Simulation summary

crystal	symmetry	system	functional	remark	result
MoSi2-type Hf2Cu	I4/mmm	(110) surface, 4.4 Å film	r2SCAN+rVV10	-	density of electronic states g(E) within roughly 0.2 eV on either side of the Fermi level 1.233 states/eV per atom
Cu$_3$Sn	#194	-	r2SCAN+D3(BJ)	-	density of electronic states g(E) within roughly 0.2 eV on either side of the Fermi level 0.252 states/eV per atom
Sn$_5$Sb	#8	-	rev-vdW-DF2	-	density of electronic states g(E) within roughly 0.2 eV on either side of the Fermi level 0.506 states/eV per atom
3R-niobium diselenide	-	atomically thin sheet, 3 layers	DFT-LDA	-	density of electronic states g(E) within roughly 0.2 eV on either side of the Fermi level 0.861 states/eV per atom
TaNbN2	P-6m2	(11-20) surface, 7.3 Å film	DFT-LDA	-	density of electronic states g(E) within roughly 0.2 eV on either side of the Fermi level 0.511 states/eV per atom
WMoGe$_2$Si$_2$	#12	-	r²SCAN	-	density of electronic states g(E) within roughly 0.2 eV on either side of the Fermi level 0.092 states/eV per atom
CrAu$_4$ (1 1 0)	#87	4.6 Å film	RPBE	-	density of electronic states g(E) within roughly 0.2 eV on either side of the Fermi level 0.434 states/eV per atom; spin polarization near the Fermi level 36.87 %; highest spin moment of any atom 4.058 μB
TiPdSi$_2$ (1 0 0)	#31	5.9 Å film	GGA-PBEsol	-	density of electronic states g(E) within roughly 0.2 eV on either side of the Fermi level 0.664 states/eV per atom
YbBiSb	Amm2	-	r²SCAN	doubtful	density of electronic states g(E) within roughly 0.2 eV on either side of the Fermi level 0.660 states/eV per atom
Au$_2$Ge$_2$Te$_5$ (11-20)	#164	6.3 Å film	GGA-PBE	doubtful	density of electronic states g(E) within roughly 0.2 eV on either side of the Fermi level 0.381 states/eV per atom
ScHfSi	#194	-	GGA-PBEsol	-	density of electronic states g(E) within roughly 0.2 eV on either side of the Fermi level 0.972 states/eV per atom
PdPtGe2	Pmn21	(100) surface, 3.6 Å film	GGA-PBE	-	density of electronic states g(E) within roughly 0.2 eV on either side of the Fermi level 0.369 states/eV per atom